Simulation summary

* the reaction acac* → CH3C(O)CHC(CH2)O* + H* on Ir(100), acac: acetylacetonate: rev-vdW-DF2 (remark: this method missed its lab check) transition-state energy relative to the adsorbed reactant 0.52 eV
* dissociation of adsorbed MoBr$_{4}$ into adsorbed MoBr$_{3}$ and Br on NH-precovered Mo(110) (10.7 NH per nm²), cell cross-section 1.12 nm^2: rev-vdW-DF2 (remark: this method missed its lab check on clean surfaces' barriers; an adsorbed state may be short-lived) transition-state energy relative to the adsorbed reactant 0.01 eV
* dissociation of adsorbed (CH$_{3}$)$_{3}$CNH$_{2}$ into adsorbed CH$_{3}$C(CH$_{2}$)(CH$_{3}$)NH$_{2}$ and H on CO-precovered Ru(0001) (7.9 CO per nm²), cell cross-section 1.02 nm^2: rev-vdW-DF2 (remark: this method missed its lab check on clean surfaces' barriers) transition-state energy relative to the adsorbed reactant 0.66 eV, transition-state energy relative to that on the clean surface, both referenced to the gas phase -0.49 eV
* reaction Rh(EtCp)(CO)2* → Rh(EtCp)(CO)* + CO* on Rh(111) precovered with 10.2 O per nm², cell cross-section 1.57 nm^2: r2SCAN+rVV10//rev-vdW-DF2 (remark: the same calculation in rev-vdW-DF2 missed its lab check on clean surfaces' barriers; the slab's lower magnetic state isn't used) transition-state energy relative to the adsorbed reactant 0.21 eV, E$_{a}$,app (from the gas-phase reactant) -2.95 eV, transition-state energy relative to that on the clean surface, both referenced to the gas phase 0.92 eV
* reaction Ru(tmm)(CO)3* → Ru(CH2C(CH)CH2)(CO)3* + H* on Al-terminated RuAl(100) precovered with 6.2 CH3 per nm², 1.61 nm² cell, tmm: trimethylenemethane: rev-vdW-DF2 (remark: this method missed its lab check on clean surfaces' barriers; the barrier may be too high, as the path starts above the reactants' lowest state; the barrier may be too low, as DFT didn't follow the whole path) transition-state energy relative to the adsorbed reactant 1.80 eV, E$_{a}$,app (from the gas-phase reactant) 1.18 eV, transition-state energy relative to that on the clean surface, both referenced to the gas phase 1.42 eV